Simulation summary

We ran HSE06@PBE on LiPO<sub>2</sub>H<sub>2</sub> in C2/m, #12 and found that its theoretical band-gap energy is 6.76 eV. When Sn2Ge3Si7 in P3m1 is calculated with GFN1-xTB (tight binding), the G<sub>H</sub> is 34.04 GPa, the aggregate Young's modulus Y (VRH) is 88.48 GPa, the elastic stiffness coefficient c<sub>11</sub> is 122.0 GPa, the elastic stiffness coefficient c<sub>12</sub> is 49.98 GPa, the elastic stiffness coefficient c<sub>13</sub> is 43.89 GPa and the elastic stiffness coefficient c<sub>33</sub> is 144.0 GPa. We ran HSE06@PBE on the (110) surface plane of ZnBa<sub>3</sub>P<sub>2</sub>S in P4/mmm, #123 (9.9 Å thick film) and found that its theoretical direct band gap is 1.157 eV. When the (11-20) surface of AuAlSn2 in P-3m1 (9.0 Å film) is calculated with MACE-MPA-0 (machine-learned potential), the surface energy is 0.50 J/m^2. When the (001) surface of rock-salt SrO in Fm-3m (10.3 Å film) is calculated with PBEsol, the E<sub>vac</sub> − E<sub>VBM</sub> is 3.61 eV. We ran bond-order (force field) on the (110) surface of zinc-blende GaAs in F-43m (8.1 Å film) and found that its surface energy is 1.09 J/m^2. In the lab, it shows a surface energy of 0.76 J/m² ((110) face, fracture surface energy). We ran revPBE on the (0001) surface plane of 4H-Ag in P6<sub>3</sub>/mmc, #194 (7.0 Å thick film) (remark: doubtful) and found that its D(E) averaged from about 0.2 eV below to about 0.2 eV above E<sub>F</sub> is 0.302 states/eV per atom. We ran PBE+D3(BJ) on a sheet of WMoSe4 in Pmmn (1 layer) and found that its mean NN distance is 2.532 Å, its thickness d from the bottommost to the topmost atom is 3.360 Å, its a-axis lattice constant is 3.285 Å and its lattice parameter b is 5.690 Å. When the neutral Ni self-interstitial in NiHfSi in I-4m2, #119 (biaxially strained by -0.75% in the (001) plane (ordered-cell indices), supercell of 24 atoms, chemical potentials of the pure elements) is calculated with PBE+rVV10L (remark: doubtful: it includes the strain energy of another functional's geometry), the energy of formation is 0.48 eV. We ran AM05 on the (110) surface plane of Mo<sub>4</sub>Ta in I4/m, #87 (14.9 Å thick film) (remark: doubtful: it includes the strain energy of another functional's geometry) and found that its surface energy is 3.50 J/m^2. We ran r2SCAN on ZrS<sub>2</sub> in P2<sub>1</sub>/c, #14 (remark: doubtful: it includes the strain energy of another functional's geometry) and found that its enthalpy of formation is -1.76 eV per atom. Experiment gives ZrS2 (hexagonal, P-3m1) a formation enthalpy of -577.4 kJ/mol (298 K). When a neutral Pb vacancy (site 2 of 2) in CsTlPb2F6 in R3 (30-atom cell, from the pure elements) is calculated with AM05, the energy of formation is 3.76 eV. We ran LDA on the (110) surface plane of NiFe<sub>3</sub>B<sub>2</sub> in Fmm2, #42 (7.2 Å thick film) and found that its theoretical band-gap energy is 0.00 eV. When a neutral S vacancy (next to 1 Mo and 2 Ta) in MoWTa<sub>2</sub>S<sub>8</sub> in Pmm2, #25 (24-atom supercell) is calculated with PBE+D3(BJ), the D(E) averaged from about 0.4 eV below to about 0.4 eV above E<sub>F</sub> is 0.404 states/eV per atom. We ran PW91 on a 2D sheet of ZrHf<sub>2</sub>Se<sub>3</sub>S<sub>3</sub> and found that its electron affinity (EA) is 5.14 eV. We ran RPBE on a neutral C vacancy in NbZrC<sub>2</sub> in R-3m, #166 (28-site supercell, all Δμ = 0 relative to the elemental phases) (remark: doubtful: it includes the strain energy of another functional's geometry) and found that its energy of formation is 0.49 eV.